DFT results

GeN$_2$Zn [R3m, rhombohedral], (11$\bar{2}$0) surface plane, film 8.1 angstroms in thickness by DFT (PBE) => electron affinity 5.12 eV
GaAlP2 [I-42d], (110) surface, 3.9 Å film by HSE06@PBE => electron affinity 3.47 eV
Cd$_2$MgSeTe$_2$ [Cm, monoclinic], (010) surface plane, film 11.2 angstroms in thickness by LAK => electron affinity 3.60 eV
PbSeSnTe [R3m, rhombohedral], (11$\bar{2}$0) surface plane, film 6.6 angstroms in thickness by DFT (PBE) => electron affinity 4.00 eV
Cl$_4$MnZn [C2/m, monoclinic], ultrathin sheet, layer count 1 by B3LYP => electron affinity 3.40 eV
Cu$_2$O [Pn$\bar{3}$m, cubic], (111) surface plane, film 9.8 angstroms in thickness by DFT (PBEsol) => electron affinity 4.35 eV [experimental value: Cu2O (cuprite, Pn-3m): electron affinity = 3.3 eV (approximate)]
alpha-KHF2 [I4/mcm], (100) surface, 11.2 Å film by r2SCAN meta-GGA => electron affinity 0.86 eV
AlAuTe$_2$ [R3m, rhombohedral], (11$\bar{2}$0) surface plane, film 8.9 angstroms in thickness by vdW-DF-cx => electron affinity 3.79 eV
BiO$_6$SbSr [P312, trigonal], (11$\bar{2}$0) surface plane, film 8.2 angstroms in thickness by DFT (PBEsol) => electron affinity 5.89 eV
Zn4S3Se [Cm], (010) surface, 7.8 Å film by DFT (PBE) => electron affinity 3.74 eV
2H-S$_2$Sn, ultrathin sheet, 3 monolayers by PBE+D3(BJ) => electron affinity 5.19 eV [experimental value: S2Sn (P-3m1): electron affinity = 4.16 eV (single crystal, 300 K, slight surface contamination, possible band bending, XPS and IPES)]
NaSbTe$_2$ [R$\bar{3}$m, rhombohedral], (11$\bar{2}$0) surface plane, film 10.9 angstroms in thickness by MS2 => electron affinity 3.97 eV
MoSeTe [R3m, rhombohedral], ultrathin sheet, 3 monolayers by PBE+D3(BJ) (remark: doubtful) => electron affinity 5.04 eV
AlCoO$_3$ [R$\bar{3}$, rhombohedral], (0001) surface plane, film 4.3 angstroms in thickness by TPSS => electron affinity 2.60 eV
Al$_2$BInSb$_4$ [R3m, rhombohedral], (11$\bar{2}$0) surface plane, film 4.2 angstroms in thickness by r2SCAN meta-GGA => electron affinity 3.74 eV
BO$_4$Sb [I$\bar{4}$, tetragonal], (100) surface plane, film 4.8 angstroms in thickness by DFT-LDA => electron affinity 3.25 eV
CdS$_2$Zn [R3m, rhombohedral], (11$\bar{2}$0) surface plane, film 9.8 angstroms in thickness by DFT-LDA => electron affinity 4.25 eV
Al$_2$NP [P3m1, trigonal], (11$\bar{2}$0) surface plane, film 6.9 angstroms in thickness by rSCAN => electron affinity 3.63 eV
AsGaInN [P3m1, trigonal], (11$\bar{2}$0) surface plane, film 3.8 angstroms in thickness by DFT-LDA => electron affinity 3.57 eV
In3P2As [Imm2], (010) surface, 18.9 Å film by DFT (PBEsol) => electron affinity 4.39 eV
SSeZn$_2$ [R3m, rhombohedral], (11$\bar{2}$0) surface plane, film 3.9 angstroms in thickness by RPBE => electron affinity 2.89 eV
ZrPtS2Se2 [Pm], sheet, 1 layer by r2SCAN meta-GGA (remark: doubtful) => electron affinity 4.84 eV
MoSe$_4$W, ultrathin sheet by DFT (PBEsol) => electron affinity 3.69 eV
tetragonal GeO$_2$, (110) surface plane, film 6.3 angstroms in thickness by DFT (PBE) => electron affinity 6.28 eV